{"compound": "C₂H₂N₂O", "space_group": "Pnma, no. 62", "method": "HSE06+D3", "theoretical band gap [eV]": 5.4}
{"compound": "Ta₂Mn₃Al", "space_group": "Cmmm, no. 65", "method": "PBEsol+DMFT", "largest local d moment surviving at long times in the paramagnet [Bohr magnetons]": 0.883, "largest instantaneous d-shell magnetic moment [Bohr magnetons]": 2.070, "quasiparticle mass enhancement factor m*/mb": 1.812}
{"compound": "CH₄", "space_group": "I4̄3m, no. 217", "system": "at 0.5 GPa", "method": "HSE06+D3", "remark": "doubtful: the pseudopotential, basis or grid may have caused an error", "D_calc [g/cm3]": 0.626}
{"compound": "ordered Al₀.₇₅Ga₀.₂₅N", "space_group": "P3m1, no. 156", "method": "r²SCAN", "remark": "without LO-TO splitting", "top zone-centre optical mode [1/cm]": 835}